Computed values

Ti-Al compound TiAl (P4/mmm), chlorine hopping between interstitial positions, along the slowest direction, in the (001) plane
functional: RPBE + harmonic transition-state theory on rescaled r²SCAN geometries and vibrations
remark: not checked against measurements; run without spin, though r2SCAN would give the crystal moments; most of the impurity would be trapped at vacancies, so a measured diffusivity would be lower
common logarithm of the diffusion constant in m² s⁻¹ at 100 °C: -26.9
common logarithm of the diffusion constant in m² s⁻¹ at 400 °C: -17.5
common logarithm of the diffusion constant in m² s⁻¹ at 800 °C: -13.2
effective activation energy of diffusivity, −kB d(ln D)/d(1/T), at 400 °C: 1.55 eV
log10 of the diffusion pre-exponential factor D0 (m²/s) at 400 °C: -5.9

hafnium oxide HfO₂ (Pca2₁), (Y_Hf–Y_Hf) defect complex, charge -1, spin 1/2, about C1 symmetry, nucleus: O with 3 Hf at 2.05 to 2.28 Å, 2.37 Å from the atom with the most spin
functional: DFT-HSE06
remark: this charge is never the stable one; the electron may be partly the host's own
¹⁷O principal hyperfine coupling constant (smallest in magnitude): 4.50 MHz
¹⁷O principal hyperfine coupling constant (middle by magnitude): 5.28 MHz
¹⁷O principal hyperfine coupling constant (largest in magnitude): -120 MHz
core spin-polarisation contribution to A_iso(¹⁷O): 35.7 MHz

the reaction Al(N(CH3)2)Cl2* → AlCl2* + N(CH3)2* on Al/Ru-terminated RuAl(110)
functional: harmonic transition-state theory on rev-vdW-DF2
remark: this method missed its lab check on barriers
log10 of the forward rate constant in s⁻¹ at 200 °C: 5.9
log10 of the forward rate constant in s⁻¹ at 300 °C: 7.1
log10 of the forward rate constant in s⁻¹ at 400 °C: 8.0
log10 of the reverse rate constant in s⁻¹ at 300 °C, per site at unit coverages: 11.7
log10 γ at 300 °C, γ = reaction probability per gas-surface collision: 0.0

arsenic-doped CdTe (F-43m) with a dopant concentration of 4.5×10²⁰ atoms/cm³ (3.12% of the tellurium replaced), ordered doping with neutral centers, lattice parameters constrained to undoped r2SCAN+rVV10 values, excluding spin-orbit coupling
functional: HSE06 on r²SCAN geometries
remark: this method missed its lab check
calculated change in Eg on adding as many holes to the undoped host in jellium: 0.000 eV
blue shift of the absorption edge of the undoped host at the same hole concentration in jellium: 0.265 eV
m*h,opt of the undoped host at matched carrier density with jellium compensation: 0.591 m0
ħω_p (unscreened, undoped host with jellium background, equal hole density): 1.03 eV

amorphous SiO₂ surface model (OH coverage = 4.1 nm⁻²), band of the torsion of OH bonded to Si (one mode per cell) at the reacting site before the step O-H* + O-MoOCl3* → (O)2MoOCl2* + HCl (earlier: MoOCl4 binds at O-H and loses Cl as HCl), A_cell = 1.5 nm²
functional: DFT-PBEsol
remark: not checked against measurements; one small patch, and a learned potential made the glass; less sure, as it couples to atoms that were held; rough, from few k-points
sum of the two in-plane components of the infrared intensity per cell: 67 km/mol

W (Im3̄m), atomic N adsorbate on the (110)-oriented surface, unreconstructed vicinal (5 4 1̄) face with terraces 11.6 Å across, ledges along [11̄1] decorated with one N per 8.2 Å, each binding to 2 edge-row W and 1 terrace W
functional: DFT-PBEsol
remark: not checked against measurements
energy relative to the most stable terrace site: 0.08 eV

amorphous InGaO_x (In/Ga = 1/2), O atom (bonded to 1 In and 2 Ga; 3.92 Å from the defect) at an O vacancy holding two H (charge 0; as two H on metals; the missing O was bonded to 2 In and 1 Ga; nearest metals Ga at 1.9 Å, Ga at 2.7 Å, In at 2.9 Å, Ga at 3.2 Å and In at 3.3 Å)
functional: LAK on r²SCAN geometries
remark: such values missed their lab check; a learned potential made the glass; the sign means little, as η is near 1
electric quadrupole coupling constant C_Q of the O-17 nucleus: 2.43 MHz

pristine Si(001)(2×1), band of the wag of GeH2 bonded to two Ge (one mode per cell) at the reacting site after the step Ge2H6(g) → Ge2H5* + H* (at the two atoms of one dimer (bare Ge and bare Ge)), A_cell = 2.4 nm²
functional: r²SCAN+rVV10
remark: the product may have lower forms
harmonic normal-mode frequency: 575 1/cm
vibrational wavenumber in the harmonic approximation with hydrogen exchanged for deuterium: 415 1/cm